CuNF(10-11) surface in No. 166 by r2SCAN+D4 => surface energy 0.20 J/m2
3-fold coordinated VO with a neighboring Mg atom in HfO2 for Δμ(O) = −3 eV by VASP (HSE06 single points, Freysoldt) (remark: Fermi level 2 eV below the conduction edge) => formation energy 2.05 eV
GaAs with 50% GaP, doped with 10^19.24 cm⁻³ Mg, grown at 1000 °C with anion share 0.8 and 10^−2 bar of hydrogen, annealed at 500 °C by our DFT code (r2SCAN) => log10 of the holes per cm³ 19.24, acceptor level 0.0300 eV, supersaturation -0.228 eV
Li2SiO3 in No. 36 by HSE06 hybrid DFT => calculated band gap 7.17 eV